{"compound": "BaLa2O4", "space_group": "Cmcm, No. 63", "method": "HSE06", "calculated Eg (direct) [eV]": 4.06}
{"compound": "Ni2Al2Si", "space_group": "P-3m1, No. 164", "system": "(01-11) surface", "method": "r2SCAN", "remark": "on (01−11), next to Al and Ni", "EFS(H2 dissociation, adjacent fragments, r²SCAN) [eV]": -0.17}
{"compound": "TaNiAs", "space_group": "Pnma, No. 62", "method": "r2SCAN", "shear modulus G [GPa]": 75, "elastic modulus (E) [GPa]": 200}
{"compound": "Cd3BeS4", "space_group": "I-42m, No. 121", "method": "r2SCAN", "mass per unit volume [g/cc]": 4.47, "energy above the convex hull of competing phases [meV atom⁻¹]": 32, "cohesive energy Ec [eV per atom]": 3.23}
{"compound": "SnTe3O8", "space_group": "Ia-3, No. 206", "method": "HSE06", "Nv*K* (electrons, HSE06)": 0.9, "me* (HSE06, lightest direction) [m₀]": 0.78, "me* (HSE06, heaviest direction) [m₀]": 0.78, "HSE06 minimum direct CB1–CB2 splitting near the CBM [eV]": 0.30, "assured Fermi surface complexity factor for electrons from HSE06": 0.9, "assured electron density-of-states effective mass (HSE06) [m₀]": 0.75}
{"compound": "Sc5Ir4Ga", "space_group": "Pmma, No. 51", "method": "r2SCAN", "mass per unit volume [g/cc]": 10.44, "energy above the convex hull of competing phases [meV atom⁻¹]": 8, "cohesive energy Ec [eV per atom]": 6.17, "density of states at the Fermi energy [per eV per atom]": 0.18}
{"compound": "Au2GaAlO4", "space_group": "P-3m1, No. 164", "system": "(01-11) surface", "method": "r2SCAN", "remark": "may be polar", "specific surface energy [J m-2]": 1.20}
{"compound": "YZr2VO8", "space_group": "I-4, No. 82", "method": "HSE06", "calculated Eg (direct) [eV]": 3.76}